r²SCAN predicts that SrLa2HfO6 [R3] has a Hf NQCC (absolute value) of 548 MHz and a highest Hf NQR frequency of 117 MHz.
r²SCAN gives LiSr2Al(CN2)4 [C2/c, monoclinic] an Al NQCC (absolute value) of 1.87 MHz and a highest Al NQR frequency of 0.499 MHz.
r2SCAN+U predicts that wolframite-type MnReO4 has a Re NQCC (absolute value) of 363 MHz and a highest Re NQR frequency of 100 MHz.
r²SCAN predicts that Ca4Rh7Sb6 [Im-3m, cubic] has a Sb NQCC (absolute value) of 89.6 MHz and a highest Sb NQR frequency of 26.9 MHz.
r²SCAN predicts that EuRu2Ge2 [I4/mmm, tetragonal] has a Ru NQCC (absolute value) of 66.7 MHz, a highest Ru NQR frequency of 20.0 MHz, a V_zz at the Ge nucleus of 8.87 ×10²¹ V/m², a η of the EFG at Ge of 0.00, a Ge NQCC (absolute value) of 42.1 MHz and a highest Ge NQR frequency of 7.01 MHz.
r²SCAN predicts that Rb2Mg2HF5 [P4/mmm, tetragonal] has a H NQCC (absolute value) of 0.032 MHz and a highest H NQR frequency of 0.024 MHz.
r²SCAN gives ordered LaGa1.5Al1.5 [P-6m2, hexagonal] an Al NQCC (absolute value) of 3.22 MHz and a highest Al NQR frequency of 0.926 MHz.
r²SCAN gives BaZr4(AsO4)6 [R-3, rhombohedral] an As NQCC (absolute value) of 12.9 MHz and a highest As NQR frequency of 6.76 MHz.
r²SCAN predicts that CrNiRhIr [Pmm2] has a Ni NQCC (absolute value) of 10.2 MHz, a highest Ni NQR frequency of 5.15 MHz, a V_zz at the Rh nucleus of -3.09 ×10²¹ V/m² and a η of the EFG at Rh of 0.82.
r²SCAN predicts that KLi2Cu3As2 [R-3m, rhombohedral] has a Li NQCC (absolute value) of 0.175 MHz, a highest Li NQR frequency of 0.087 MHz, a V_zz at the Cu nucleus of -7.53 ×10²¹ V/m², a η of the EFG at Cu of 0.20, a Cu NQCC (absolute value) of 40.0 MHz and a highest Cu NQR frequency of 20.2 MHz.
r2SCAN+rVV10 gives Cs2TiTeS2 [Cmcm, orthorhombic] a Ti NQCC (absolute value) of 23.7 MHz, a highest Ti NQR frequency of 5.04 MHz, a V_zz at the Te nucleus of 6.91 ×10²¹ V/m², a η of the EFG at Te of 0.53, a V_zz at the S nucleus of 1.54 ×10²¹ V/m² and a η of the EFG at S of 0.54.
r²SCAN gives Zr2TaGa2 [P4/mbm, tetragonal] a Ta NQCC (absolute value) of 1242 MHz, a highest Ta NQR frequency of 266 MHz, a V_zz at the Ga nucleus of -3.41 ×10²¹ V/m², a η of the EFG at Ga of 0.34, a Ga NQCC (absolute value) of 14.1 MHz and a highest Ga NQR frequency of 7.18 MHz.
r²SCAN gives LuRu3B2 [P6/mmm, hexagonal] a Ru NQCC (absolute value) of 76.0 MHz, a highest Ru NQR frequency of 21.0 MHz, a V_zz at the B nucleus of -0.21 ×10²¹ V/m², a η of the EFG at B of 0.00, a B NQCC (absolute value) of 0.203 MHz and a highest B NQR frequency of 0.102 MHz.
r²SCAN predicts that MgRuSn2 [Cmcm, orthorhombic] has a Ru NQCC (absolute value) of 86.4 MHz, a highest Ru NQR frequency of 25.9 MHz, a V_zz at the Sn nucleus of -14.9 ×10²¹ V/m² and a η of the EFG at Sn of 0.44.
r²SCAN gives KCuPdO2 [Imma] a Cu NQCC (absolute value) of 49.3 MHz, a highest Cu NQR frequency of 25.4 MHz, a V_zz at the O nucleus of -6.85 ×10²¹ V/m², a η of the EFG at O of 0.03, an O NQCC (absolute value) of 4.24 MHz and a highest O NQR frequency of 1.27 MHz.
r²SCAN predicts that BaNi2Cu3 [Cmcm] has a Ni NQCC (absolute value) of 2.01 MHz and a highest Ni NQR frequency of 1.12 MHz.
r²SCAN predicts that KTiS2 [R-3m, rhombohedral] has a Ti NQCC (absolute value) of 3.50 MHz, a highest Ti NQR frequency of 0.750 MHz, a V_zz at the S nucleus of -0.97 ×10²¹ V/m², a η of the EFG at S of 0.00, a S NQCC (absolute value) of 1.62 MHz and a highest S NQR frequency of 0.811 MHz.
r2SCAN+U+rVV10 gives TlAgCo2Cl6 [C2/c, monoclinic] a Co NQCC (absolute value) of 5.78 MHz and a highest Co NQR frequency of 1.20 MHz.
r²SCAN predicts that LaNiIrGa2 [I-4m2, tetragonal] has a Ni NQCC (absolute value) of 8.38 MHz, a highest Ni NQR frequency of 4.19 MHz, a V_zz at the Ga nucleus of -4.40 ×10²¹ V/m², a η of the EFG at Ga of 0.04, a Ga NQCC (absolute value) of 18.2 MHz and a highest Ga NQR frequency of 9.10 MHz.
r²SCAN gives AlH7B2P2O13 [C2/c, monoclinic] a B NQCC (absolute value) of 0.186 MHz, a highest B NQR frequency of 0.098 MHz, a V_zz at the P nucleus of -2.64 ×10²¹ V/m² and a η of the EFG at P of 0.67.
r2SCAN+U predicts that Mg14NiCrO16 [P4/mmm, tetragonal] has a Cr NQCC (absolute value) of 29.9 MHz and a highest Cr NQR frequency of 14.9 MHz.
r2SCAN+U+rVV10 predicts that Cs3Cu2MnBr8 [P-3m1, trigonal] has a Mn NQCC (absolute value) of 4.20 MHz and a highest Mn NQR frequency of 1.26 MHz.
r²SCAN predicts that Ru2MoSi [P4/mmm, tetragonal] has a Mo NQCC (absolute value) of 2.79 MHz, a highest Mo NQR frequency of 0.838 MHz, a V_zz at the Si nucleus of -1.59 ×10²¹ V/m² and a η of the EFG at Si of 0.00.
r²SCAN predicts that ScMg2CSb [P4/mmm] has a Sb NQCC (absolute value) of 43.4 MHz and a highest Sb NQR frequency of 13.0 MHz.